crystal & space group & case & method & remark & result \\
\hline
Mo(110) (clean surface) & - & reaction SiMe3(NMe2) → SiC4H12N* + CH3* (SiMe3(NMe2) = (dimethylamino)trimethylsilane), 1.12 nm² of surface per supercell & r²SCAN+rVV10 & not checked against measurements & reaction energy (from the separated reactants to the adsorbed products, with the surface annealed) -2.36 eV \\
an isolated pair of neutral S and Br atoms & - & lowest electronic state found, positive if the Br end is positive & scalar-relativistic r²SCAN & - & dipole moment (1.1 Å apart) 0.93 D; dipole moment (1.2 Å apart) 0.95 D; dipole moment (1.3 Å apart) 1.02 D; dipole moment (1.4 Å apart) 1.10 D; dipole moment (1.5 Å apart) 1.16 D; dipole moment (1.6 Å apart) 1.17 D \\
gallium mononitride & - & Cr_Ga defect, charge 0, spin 3/2, about C1 symmetry, nucleus: Ga with 4 N at 1.94 to 1.95 Å, 3.21 Å from the atom with the most spin & r²SCAN on HSE06 geometries & - & quadrupole coupling eQVzz/h of ⁶⁹Ga -2.29 MHz; net spin on the atom (in its Voronoi cell) 0.015 electrons \\
sublimation 1/2 Zn2(C14H25N2Si)2(Me)2(s) → ZnC15H28N2Si(g) (C14H25N2Si has SMILES CC(C)C(C)(C)[Si](C)(C)[N-]Cc1ccccn1) & - & P21/c phase, molecular solid, 2 formula units in each primitive cell & rev-vdW-DF2 & this method missed its lab check on differences between like compounds; this functional's sublimation energies depend on the pseudopotentials & static sublimation energy (no vibrations) 143.1 kJ/mol; sublimation enthalpy at 298 K (estimated as the static energy minus 2RT) 138.1 kJ/mol \\
gas-phase reaction Si(NMe2)3(iPr-amd) → Si(NMe2)3 + iPr-amd & - & iPr-amd: N,N'-diisopropylacetamidinato & ωB97M(2)//PBE0-D3(BJ) & not checked against measurements & bond dissociation enthalpy at 298 K 410.5 kJ/mol \\
InGaZnO4 (amorphous, low density, 5.24 g/cm³) & - & In atom (with a share of the trapped electrons; neighbours O at 2.13, 2.14 and 2.29 Å; nearest metal In at 2.92 Å; 2.65 Å from the defect) at interstitial H (charge -1; as a hydroxyl; nearest metals Zn at 2.4 Å, Ga at 2.6 Å, In at 2.6 Å, In at 2.7 Å and Ga at 2.9 Å) & r²SCAN ΔSCF & not checked against measurements; a learned potential made the glass; metals trap two of the electrons, and in HSE06 such forms are almost never as stable as charge +1; without the cell's charged background, about 0.2 eV higher per unit of positive charge & core-level In 3d binding-energy shift (relative to its element's mean in the defect-free film) -0.16 eV \\
amorphous In-Zn oxide (In:Zn = 1:2) & - & H atom (neighbours In at 1.86 Å (which has 4 O), In at 1.99 Å (4 O); nearest O at 2.67 and 2.69 Å) at an O vacancy holding one H (charge +1; as H on metal; the missing O was bonded to 4 In; nearest metals In at 1.9 Å, In at 2.2 Å, In at 2.5 Å, Zn at 2.9 Å and In at 2.9 Å) & HSE06 on r²SCAN geometries & such values missed their lab check, which had only other elements; a learned potential made the glass & quadrupole coupling C_Q of ²H 0.051 MHz; field-gradient asymmetry η 0.29 \\
SiO2(101) (α-cristobalite, single SiOH: 4.9 nm⁻²) & - & surface O atom (bonded to 2 Si, and to Hf of the adsorbate; 1.3 Å below the adsorbate-free surface's top heavy atom) beside intact adsorbed HfCl4, θ = 0.61 nm⁻² & r²SCAN+rVV10 & - & shortest bond length O-Si 1.64 Å; longest bond length O-Si 1.66 Å; bond length O-Hf (to the adsorbate) 2.49 Å \\
indium monoarsenide & - & Be_In defect, -1 charge state, 1 × 10²⁰ defects per cm³, excluding phonon scattering by free carriers & PBEsol (partly with r²SCAN force constants) + T-matrix and Boltzmann transport & the same calculation in r2SCAN missed its lab check on dopants that give free carriers; the defect's scattering is probably a little low; the host's gap nearly or wholly closes in this functional & mean phonon-defect scattering rate from the force-constant change alone (0.5 THz) 0.043 ns⁻¹; mean phonon-defect scattering rate from the force-constant change alone (1 THz) 1.7 ns⁻¹; mean phonon-defect scattering rate from the force-constant change alone (1.5 THz) 38 ns⁻¹; mean phonon-defect scattering rate from the force-constant change alone (2 THz) 37 ns⁻¹ \\
thermal (plasma-free) ALD of Ru on Ru(0001), Ru(tmm)(CO)3 + O3 chemistry & - & doses: 10 Pa for 2 s then 100 Pa for 10 s, with 5 s purges, tmm: trimethylenemethane & a mean-field microkinetic model on rev-vdW-DF2 (worse than guessing on published processes) & this model missed its lab check; the model has no sink for the precursor's carbon, so any that stays limits growth; rests on which adsorbates are assumed to crowd each other; the precursor may go on decomposing, so the real window may end far lower; the film may be impure & lowest temperature of the ALD window (scanned from 50 to 400 °C) 100 °C \\
substitutional La_Zr in a TiN(111)/o-Hf0.5Zr0.5O2/TiN(111) stack & - & 2.5 Å from the electrode's outer plane at interface 1, at a site bonded to 6 O, 6.3×10¹³ per cm² & LAK & one site in one model; unstable Bader basins & number of Bader electrons that the electrode gains from the defect 0.24; Bader charge of the La atom 1.92 e \\
H-adatom–W-vacancy complex in a free-standing 2H-WS2 monolayer & - & - & HSE06 & such sites, shapes and spins missed their lab check & height of the H atom above the sheet's outer atomic plane (charge 0) 1.11 Å; Bader charge of the H atom (charge 0) 0.01 e; distance from the H atom to its nearest neighbour, S (charge -1) 1.35 Å; height of the H atom above the sheet's outer atomic plane (charge -1) 1.08 Å; Bader charge of the H atom (charge -1) -0.01 e; net spin moment (charge -2) 1 μB \\
gold & Fm-3m & sheared along [100] on (001), cell otherwise free to relax & r2SCAN & - & distance between the Au-Au neighbours that the load stretches most (at 6.5% shear strain) 3.057 Å; distance between the Au-Au neighbours that the load stretches most (at 7% shear strain) 3.073 Å; distance between the Au-Au neighbours that the load stretches most (at 10.5% shear strain) 3.180 Å \\
freestanding TiO2 thin film with (001) surfaces and 6 cation layers derived from the orthorhombic α-PbO2-type structure (Pbcn) & - & indices based on a 4.5 × 5.5 × 4.9 Å unit cell, bare surfaces & HSE06 on r²SCAN+rVV10 geometries & this method missed its lab check; the k-mesh can miss a band edge & ionisation energy (from the bulk band edge, mean of both faces) 8.14 eV \\
rutile TiO2 with 2 Ti replaced by Al and 1 oxygen vacancy in a supercell of 8 formula units & - & lowest arrangement found, (110) film strained 50% of the way to the lattice of SnO2, space group Cm, the ideal rutile cell's axes a ≤ b, single domain at 0 K and fixed strain & LDA & the same calculation in r2SCAN+rVV10 missed its lab check; functionals disagree on whether it's polar; the cell is polar, so this may be a frozen ferroelectric's response; undoped rutile TiO2 comes out much too soft & mean static permittivity 70.4; static permittivity normal to the film 69.0; static permittivity along a 88.6; static permittivity along b 88.6; static permittivity along c 33.9 \\
W substituting for one Cu atom at a depth of 2.5 Å in Cu(110) & - & - & BEEF-vdW on rescaled rev-vdW-DF2 geometries & the same calculation in rev-vdW-DF2 missed its lab check on pure metals & substitution energy (W taken from solid W, Cu returned to solid Cu) 2.14 eV; segregation energy (from the like site 3.7 Å deep, negative if this site is favored) -0.02 eV \\
Zn substituting for Si at the (110) twin boundary in MnP-type NiSi & - & most stable site, one solute atom per 0.68 nm² & r2SCAN & - & shortest Zn-Ni distance from the solute 2.40 Å; shortest Zn-Si distance from the solute 2.49 Å; Bader charge of the Zn solute 0.32 e; Voronoi volume of the Zn solute 12.6 Å³ \\
gaseous triethylamine (NEt3) & - & N atom (bonded to 3 C), isolated gas-phase molecule & HSE06 ΔSCF on r²SCAN+rVV10 geometries & - & core-level N 1s binding energy (from the vacuum level, calibrated to one measured line) 404.23 eV; core-level N 1s binding-energy shift (relative to N bonded to 3 H in gaseous NH3) -1.29 eV \\
a-SiO2 with OH:Si = 1:6 (Si36O75H6 cell) & - & reaction Si-OH + HCl → Si-Cl + H2O of one molecule with one Si-OH bond, scission of one typical 1.62 Å bond, first shell of attacked Si: 4 O, of departing O: 1 H + 1 Si, O-centered angle involving this bond 115° & transition-state theory on r²SCAN+rVV10 & not checked against measurements; the glass is a bond-switching model; rough, as the saddle's unstable mode wasn't resolved; leaves out any barrier to the bond's final parting; no tunnelling or back reaction & log10 of the prefactor in s⁻¹ (including the zero-point term, 900 °C) 11.6 \\
amorphous InGaZnO_x (In/Ga/Zn molar ratio 1/3/6) & - & Ga atom (bonded to 4 O; 2.96 Å from the defect) at interstitial H (charge -1; as H on metal; nearest metals Zn at 1.7 Å, Zn at 1.7 Å, Zn at 2.9 Å, Ga at 3.0 Å and Zn at 3.3 Å) & r2SCAN & not checked against measurements; a learned potential made the glass; usually not the lowest form at this charge; includes a lasting rearrangement of the glass; without the cell's charged background, about 0.2 eV higher per unit of positive charge; with the core hole its sign may differ & initial-state Ga 1s binding-energy shift (relative to its element's mean in the defect-free film) 0.09 eV; initial-state Ga 1s binding-energy shift (relative to the same atom without the defect) 0.10 eV \\
α-Bi2Pd & - & structure optimized with r2SCAN, axes chosen so that a > c > b & r2SCAN & - & product ρλ of resistivity and mean free path (constant mean free path, from the conductivity's mean over directions) 17.5 ×10⁻¹⁶ Ω m² \\
gas-phase reaction W(OEt)5 → W(OEt)4 + OEt & - & - & PBE0-D3(BJ) & - & W-O distance to the leaving ligand in the reactant 1.938 Å; total Wiberg-Mayer bond order to the leaving ligand 0.79; relaxed force constant of the bond that breaks 326 N/m; Bader charge on the leaving ligand in the reactant -0.59 e; electronic dissociation energy to unrelaxed fragments 473 kJ/mol \\
dissociation of adsorbed cyclo[CH(SiI)CHCHCHCH] into adsorbed Cp and SiI on the Ni-terminated (100) surface of δ-Ni2Si (lattice parameters b < a < c) & - & - & optB88-vdW//rev-vdW-DF2 & not checked against measurements; a bond is so stretched that an adsorbate may be little more than its pieces & reaction energy (each species adsorbed separately) -0.05 eV \\
the aqueous cleavage of the Si-O bond of SiH2(SiH3)-OH (a cluster model of silicon) by HF with H3O⁺ & - & 3 further explicit waters, etchant at 1 mol/L, its parts already together, an alternative to the lowest path found, direct path with no adduct & ωB97M-V/SMD//B3LYP-D4 & this method missed its lab check & Gibbs energy barrier at 25 °C (largest rise from the reactants or any minimum reached first) 50.4 kJ/mol \\
electron-impact fragmentation of As(O)H2 gas into a rearranged As(O)H⁺ cation and the atomic anion H⁻ & - & - & PBE0-D3(BJ)//ωB97X-D3(BJ) & not checked against measurements & thermochemical threshold energy at 0 K 9.30 eV \\
the gas-phase reaction SnMe3(OiPr) → SnMe2(OiPr) + Me & - & - & a collision-limit estimate on PBE0-D3(BJ) & not checked against measurements & log10 of an upper bound on the high-pressure rate constant in s⁻¹ (200 °C) -12.2; log10 of an upper bound on the high-pressure rate constant in s⁻¹ (300 °C) -6.9; log10 of an upper bound on the high-pressure rate constant in s⁻¹ (400 °C) -3.1 \\
F-terminated m-HfO2(-111) (18.3 F nm⁻²) & - & reaction Hf* + NH3(g) → Hf(NH3)* at a top Hf atom (originally bonded to already come out onto the surface, 6.3 Å from its site, and has 6 F), on a reconstructed surface, cell area 1.31 nm² & RPBE//r²SCAN+rVV10 & not checked against measurements; the surface has many rebuilt forms, and lower ones may exist; the surface is metastable, as it has a lower form & reaction energy of the ligand's uptake -0.04 eV \\
amorphous GeO2 & - & reaction Ge-O + H2 → Ge-H + H-O of one molecule with one Ge-O bond, at one 1.77 Å bond picked for a low transition state and for a low product, with the attacked Ge bonded to 4 O, and the leaving O to 2 Ge at an angle of 114° to the bond, in the product & r²SCAN+rVV10 & a learned potential made the glass; reducing the cations instead may be far more favourable & Bader charge of the attacked Ge 2.19 e; Bader charge of the leaving O -1.24 e; Bader charge of the molecule's attacking H -0.22 e; Bader charge of the transferred H 0.66 e \\
sodium–scandium neutral-atom pair in isolation & - & head-on impact, CM-frame energies, lowest electronic state obtained & scalar-relativistic Hartree-Fock & not checked against measurements & distance of closest approach (at 1 eV) 2.567 Å; distance of closest approach (at 3 eV) 2.007 Å; distance of closest approach (at 10 eV) 1.528 Å; distance of closest approach (at 30 eV) 1.208 Å; distance of closest approach (at 100 eV) 0.869 Å; distance of closest approach (at 300 eV) 0.610 Å \\
180° polarization domain wall on (11-20) in wurtzite-structure BN & - & armchair polarity inversion boundary & r²SCAN+rVV10 & not checked against measurements; small changes of the gap are unreliable & computed band gap (of a single domain, on the supercell's k-mesh) 5.67 eV; computed band gap (with the walls, on the supercell's k-mesh) 5.64 eV; valence band edge relative to a single domain's -0.03 eV; conduction band edge relative to a single domain's -0.06 eV \\
gas-phase dissociation GaMe(tBu) → Ga(tBu) + CH3 & - & - & B2GP-PLYP-D3(BJ)//ωB97X-D3(BJ) & not checked against measurements & bond dissociation energy at 0 K 1.43 eV \\
non-polar orthorhombic (Pbcn) HfO2 with Al on 3.12% of the cation sites, Gd on 3.12% of the cation sites and compensating vacancies on 1.56% of the O sites & - & stress-free, one quasi-random Hf30AlGdO63 cell & HSE06 on r²SCAN+rVV10 geometries & not checked against measurements; 4f levels left out & computed band gap (counting any defect levels) 5.78 eV \\